crystal; space group; case; theory; remark; result; experimental value
thulium orthoferrite; Pnma, orthorhombic; (121) surface; r2SCAN+U; -; surface energy 1.38 J/m²; -
Ag3ScZrTe5; P21/m; -; r2SCAN+rVV10; -; "density 6.84 g/cm³; energy above competing phases 52 meV/atom; cohesive energy 3.88 eV/atom; states at Fermi level 0.20 per eV per atom"; -
FeOCl-type zirconium nitride bromide; -; -; r2SCAN+rVV10; -; net magnetic moment 0.00 μB per atom; -
ZrTiWS7; P1, triclinic; -; r2SCAN+rVV10; -; "density 4.57 g/cm³; states at Fermi level 0.05 per eV per atom"; -
Li7Mn20O40; Cm, monoclinic; -; r2SCAN+U; -; "swelling with the Li, against the emptied crystal 5.7 %; mean voltage for removing all the Li 3.84 V; mean binding energy of the Li 3.84 eV; energy above rivals with all the Li removed 67 meV per atom"; -
Cu2Mn3Se4; Pna21, orthorhombic; -; r2SCAN meta-GGA; -; net magnetic moment 0.00 μB per atom; -
K2TbNb5O15; P4/mbm; -; HSE06 hybrid DFT; -; "density 5.13 g/cm³; energy above competing phases 30 meV/atom"; -
Fe2PdS4; I4/m; -; r2SCAN+rVV10; -; "largest atomic moment 3.16 μB; magnetisation 0.00 T; lead of parallel spins over the best other order -498 meV per magnetic atom"; -
CaMnAl2O6; P21/c, monoclinic; -; r2SCAN+U; -; formation energy -2.97 eV per atom; -
CsInPo2; I4/mcm, tetragonal; -; r2SCAN+rVV10; -; bulk modulus 18 GPa; -
FeRh7Be4Al4; P-43m; -; r2SCAN meta-GGA; the magnetic order is undecided; net magnetic moment 0.18 μB per atom; -
silver chromium disulfide; P63mc, hexagonal; -; HSE06 hybrid DFT; -; computed band gap 2.01 eV; -
Y2Mn3Ge; R-3m; (0001) surface; r2SCAN meta-GGA; -; surface energy 1.20 J/m²; -
CdZnB2As4; I-42m; (103) surface; r2SCAN+rVV10; -; work function 4.67 eV; -
CaCdSe2; P63/mmc, hexagonal; -; r2SCAN meta-GGA; -; net magnetic moment 0.00 μB per atom; -
W2Be2C3; R-3m, rhombohedral; -; r2SCAN meta-GGA; -; "density 11.44 g/cm³; energy above competing phases 10 meV/atom; cohesive energy 6.84 eV/atom; states at Fermi level 0.08 per eV per atom"; -
Ti2VTeSe4; P-1, triclinic; -; r2SCAN+rVV10; the magnetic order is undecided; "largest atomic moment 2.20 μB; magnetisation 0.19 T; size of the spin polarisation at Fermi level 46 %; lead of parallel spins over the best other order 1 meV per magnetic atom"; -
pyrite-type ruthenium dioxide; -; no spin; r2SCAN meta-GGA; -; "density 7.80 g/cm³; cohesive energy 5.11 eV/atom; states at Fermi level 0.452 per eV per atom"; "RuO2 (P42/mnm): cohesive energy 5.02 eV per atom (heats of formation); RuO2 (tetragonal, P42/mnm): density 6970 kg/m³ (298 K)"
Ra6Bi2O11; P1; -; HSE06 hybrid DFT; -; computed band gap 2.86 eV; -
BiSiSe3; R-3; -; r2SCAN+rVV10; -; "shear modulus 15 GPa; Young's modulus 37 GPa"; -
Y4InN5; P4/mmm; -; r2SCAN meta-GGA; -; net magnetic moment 0.00 μB per atom; -
Cs5Li3Al6TiF30; Cm; -; r2SCAN meta-GGA; -; "density 3.50 g/cm³; energy above competing phases 13 meV/atom; cohesive energy 4.97 eV/atom"; -
CsMg(BF4)3; R-3, rhombohedral; -; r2SCAN meta-GGA; -; formation energy -3.28 eV per atom; -
Nb2V4InSn; P4/mmm; (112) surface; r2SCAN meta-GGA; -; work function 4.57 eV; -